DFT results

crystal, symmetry, system, functional, remark, result
trigonal Sr2RaSe3, "P-3m1, no. 164", +1% biaxial strain in the (11-20) plane, r2SCAN meta-GGA, -, "energy relative to the unstrained cell 1.644 meV/atom; mean in-plane stress, positive in tension 0.779 GPa"
tetragonal AlN, "P42/mnm, no. 136", +2% biaxial strain in the (110) plane, DFT-LDA, -, "energy relative to the unstrained cell 11.44 meV/atom; mean in-plane stress, positive in tension 8.403 GPa"
trigonal Ga3InTe3Se, "P3m1, no. 156", -0.75% biaxial strain in the (0001) plane, DFT-LDA, -, "energy relative to the unstrained cell 0.988 meV/atom; mean in-plane stress, positive in tension -0.715 GPa"
monoclinic SnSi3Ge6, "Cm, no. 8", +2.25% shear strain between [010] and [100], SevenNet-0 (machine-learned potential), -, energy relative to the unstrained cell 0.735 meV/atom; shear stress 0.442 GPa
tetragonal SnRaLiNaSe4, "I-4, no. 82", +3.6% uniaxial strain along [001], r2SCAN+D3(BJ)+SOC, -, "energy relative to the unstrained cell 3.408 meV/atom; uniaxial stress, positive in tension 1.009 GPa"
tetragonal Zn2CdMgS4, "P-42m, no. 111", -2% biaxial strain in the (001) plane, DFT-LDA, -, "energy relative to the unstrained cell 3.844 meV/atom; mean in-plane stress, positive in tension -1.516 GPa"
Zn7S3Te4, Imm2, +1.5% shear strain between [001] and [100], Stillinger-Weber (force field), -, energy relative to the unstrained cell 0.632 meV/atom; shear stress 0.547 GPa
tetragonal Si4C3Ge, "I-42m, no. 121", -0.5% uniaxial strain along [110], PET-OMat-S (machine-learned potential), -, "energy relative to the unstrained cell 0.316 meV/atom; uniaxial stress, positive in tension -1.540 GPa"
tetragonal Hg2CuBS4, "I-4, no. 82", +1.5% uniaxial strain along [100], PET-OMat-S (machine-learned potential), -, "energy relative to the unstrained cell 0.710 meV/atom; uniaxial stress, positive in tension 0.775 GPa"
AlBiSe, P21/m, -2.4% uniaxial strain along [010], r2SCAN+D3(BJ), -, "energy relative to the unstrained cell 3.829 meV/atom; uniaxial stress, positive in tension -1.738 GPa"
tetragonal SnMoW, "I4/mmm, no. 139", +0.5% biaxial strain in the (001) plane, CHGNet 0.3.0 (machine-learned potential), -, "energy relative to the unstrained cell 0.305 meV/atom; mean in-plane stress, positive in tension 0.507 GPa"
NbP2, C2/m, +3.6% uniaxial strain along [010], optB88-vdW, -, "energy relative to the unstrained cell 12.83 meV/atom; uniaxial stress, positive in tension 6.910 GPa"
orthorhombic Mo9W2Nb, "Immm, no. 71", +1.5% biaxial strain in the (010) plane, HSE06 hybrid DFT, doubtful, energy relative to the unstrained cell 10.07 meV/atom
tetragonal GaCuMg4, "I422, no. 97", "+3% biaxial strain in the (100) plane, other dimensions held", PET-MAD-S 1.6 (machine-learned potential), -, "energy relative to the unstrained cell 11.71 meV/atom; mean in-plane stress, positive in tension 3.141 GPa"
RhAl3S6, R-3, +1.6% uniaxial strain along [0001], r2SCAN+SOC, -, "energy relative to the unstrained cell 1.586 meV/atom; uniaxial stress, positive in tension 1.832 GPa"
cubic perovskite SrSiO3, -, +1.5% uniaxial strain along [110], TM, -, "energy relative to the unstrained cell 2.782 meV/atom; uniaxial stress, positive in tension 5.761 GPa"
monoclinic Mo2SSe2Te, "Pm, no. 6", -1% biaxial strain in the (001) plane, SevenNet-l3i5+D3(BJ) (machine-learned potential), -, "energy relative to the unstrained cell 2.355 meV/atom; mean in-plane stress, positive in tension -1.889 GPa"
trigonal Ga4P2AsSb, "P3m1, no. 156", "+2% uniaxial strain along [1-100], other dimensions held", SG4, -, "energy relative to the unstrained cell 2.870 meV/atom; uniaxial stress, positive in tension 2.335 GPa"
rhombohedral Mg2SSe, "R-3m, no. 166", +1% biaxial strain in the (0001) plane, DFT (PBEsol), -, "energy relative to the unstrained cell 1.711 meV/atom; mean in-plane stress, positive in tension 1.472 GPa"
monoclinic SiO2, "C2, no. 5", -2.4% biaxial strain in the (010) plane, SevenNet-0+D3(BJ) (machine-learned potential), -, "energy relative to the unstrained cell 3.983 meV/atom; mean in-plane stress, positive in tension -1.802 GPa"
Ga2ZnO4 spinel, -, +3% uniaxial strain along [110], DFT (PBEsol), -, "energy relative to the unstrained cell 6.221 meV/atom; uniaxial stress, positive in tension 6.367 GPa"
tetragonal SiS2, -, "+1.6% biaxial strain in the (001) plane, other dimensions held", DFT-LDA, -, "energy relative to the unstrained cell 2.020 meV/atom; mean in-plane stress, positive in tension 0.938 GPa"
trigonal GaInPSb, "P3m1, no. 156", +4.5% shear strain between [0001] and [1-100], r2SCAN meta-GGA, -, energy relative to the unstrained cell 4.480 meV/atom; shear stress 1.165 GPa
rock-salt MgSe, "Fm-3m, no. 225", +3.6% shear strain between [110] and [001], SCAN+rVV10, -, energy relative to the unstrained cell 4.068 meV/atom; shear stress 1.783 GPa
ceria (CeO2), -, +1.5% shear strain between [001] and [110], PET-OMat-S (machine-learned potential), -, energy relative to the unstrained cell 0.485 meV/atom; shear stress 0.750 GPa
tetragonal SnZnCu2Se4, "I-42m, no. 121", -0.8% uniaxial strain along [110], DFT (PBEsol), -, "energy relative to the unstrained cell 0.302 meV/atom; uniaxial stress, positive in tension -0.545 GPa"
tetragonal ZnMgO2, "P4/mmm, no. 123", "+3% uniaxial strain along [110], other dimensions held", optB88-vdW, -, "energy relative to the unstrained cell 7.529 meV/atom; uniaxial stress, positive in tension 7.407 GPa"
monoclinic Nb2SnO6, "C2/c, no. 15", -3.6% uniaxial strain along [100], r2SCAN+D3(BJ), -, "energy relative to the unstrained cell 7.825 meV/atom; uniaxial stress, positive in tension -5.362 GPa"
monoclinic BiBa2SbO6, "C2/m, no. 12", "+3% uniaxial strain along [100], other dimensions held", r2SCAN meta-GGA, -, "energy relative to the unstrained cell 9.200 meV/atom; uniaxial stress, positive in tension 5.992 GPa"
Hf2N2S, Immm, "-3.6% uniaxial strain along [010], other dimensions held", DFT (PBEsol), doubtful, energy relative to the unstrained cell 20.89 meV/atom
rhombohedral SnPb3Se4, "R-3m, no. 166", "-3% biaxial strain in the (0001) plane, other dimensions held", r2SCAN meta-GGA, -, "energy relative to the unstrained cell 20.02 meV/atom; mean in-plane stress, positive in tension -3.931 GPa"
rock-salt InTe, -, -2.4% biaxial strain in the (111) plane, MACE-MPA-0 (machine-learned potential), -, "energy relative to the unstrained cell 5.618 meV/atom; mean in-plane stress, positive in tension -1.236 GPa"